First-principles data

[r2SCAN+rVV10] otherwise bare AlAs(110), reaction AsH2C(CH3)3(g) + CH3* → AsHC(CH3)3* + CH4(g) (exchange with a surface group; the molecule's H atom bonds to the surface group's C atom, and the rest of the molecule stays on the surface) at a surface Al atom, H on an adjacent As, 1.36 nm² surface cell: Bader atomic charge Q(C) of the reacting atom in the transition-state structure = -0.67 e, Bader atomic charge Q(As) of the reacting atom in the transition-state structure = -0.03 e, Bader atomic charge Q(H) of the reacting atom in the transition-state structure = 0.18 e